DFT results

TaTi5C6 (space group C2/m); PBEsol+DMFT at 600 K with a fixed double counting, paramagnetic; energy gap from paramagnetic DMFT 0.0 eV; DMFT mass renormalization 1.06; DMFT Sommerfeld coefficient Cel/T per formula unit 6.0 mJ/(mol K²); equal-time local moment from DMFT 1.494 μ_B; long-lived local magnetic moment (DMFT) 0.06 μ_B
L12 Zn3Ti; DFT-r2SCAN; density 6.95 g/cm^3; decomposition energy ΔEd (compound minus competing phases) 1 meV atom⁻¹; cohesive energy (E_coh) 2.50 eV atom⁻¹; total DOS at the Fermi energy 0.62 per eV per atom
AlB2-type MgB2 (space group P6/mmm); DFT-r2SCAN; calculated band gap Eg 0.00 eV [observed: band gap = 0 eV (a metal, no gap)]
KMgAs (space group P4/nmm); r2SCAN+rVV10; K0 32 GPa
Ti2AlO5 (space group Cmcm); r2SCAN+U; enthalpy of formation -3.25 eV atom⁻¹
V3K2O8 (space group P4bm); r2SCAN+U; K0 42 GPa
Co3FeGe (space group R-3m); DFT-r2SCAN; K0 204 GPa
Na4CuO3 (space group Cc); r2SCAN+U; enthalpy of formation -1.30 eV atom⁻¹
Gd(C6H4O3N)(SO4)·2H2O (space group P-1); DFT-HSE06; calculated min. direct gap 4.02 eV
TaNbTe4 (space group P1); r2SCAN+rVV10; cell volume per atom 26.6 Å3/atom
brownmillerite-type In2Sr2O5; DFT-HSE06; calculated min. direct gap 2.31 eV; calculated band gap with SOC 2.31 eV
Cd5TeS4 (space group P3m1); r2SCAN+rVV10; modulus of elasticity in shear 15 GPa; modulus of elasticity in tension 41.2 GPa
(0001)-oriented BiRh3Mg2 surface (space group P-3m1); DFT-r2SCAN; surface energy 1.38 J/m^2
LuGa(BO3)2 (space group R-3); derived from DFT (r2SCAN); r²SCAN bandgap before the G₀W₀ correction 5.64 eV
CoAs2O4 (space group P4_2/mbc); r2SCAN+U; modulus of elasticity in shear 27 GPa; modulus of elasticity in tension 71 GPa
(101)-oriented AlLiGeS4 surface (space group I-4); DFT-r2SCAN (remark: may be polar); surface energy 0.66 J/m^2
AlSiO3 (space group P-31m); r2SCAN+rVV10; K0 170 GPa
(100)-oriented CaLiSb surface (space group Pnma); r2SCAN+rVV10; surface energy 0.89 J/m^2
LuFe2 (space group P63/mmc); DFT-r2SCAN; cell volume per atom 15.8 Å3/atom
ABW-type AlRbSiO4; PBE0; cell volume per atom 15.6 Å3/atom
In3ZnZr2 (space group Cmmm); DFT-r2SCAN; enthalpy of formation -0.40 eV atom⁻¹
Pt2Rh4Ce2B (space group P4/mmm); DFT-r2SCAN; enthalpy of formation -0.88 eV atom⁻¹
BaNiIr2 (space group R3m); DFT-r2SCAN (remark: the magnetic order is undecided); largest atomic magnetic moment 0.55 μ_B; magnetization 0.00 T; abs(P(EF)) 0.00 %; energy of the lowest non-ferromagnetic order relative to the ferromagnetic state -3 meV per magnetic atom
Y4SbTe3 (space group I4/mmm); r2SCAN+rVV10; modulus of elasticity in shear 32 GPa; modulus of elasticity in tension 83 GPa